Computed values

We ran LDA on the (11-20) surface of Cd3Se2Te in P3m1 (9.0 Å film) and found that its E<sub>vac</sub> − E<sub>VBM</sub> is 5.69 eV.
We ran HSE06@PBE on a 2D sheet of In<sub>4</sub>Se<sub>3</sub>S in Cm (2-layer) and found that its calculated minimum direct band gap is 1.836 eV.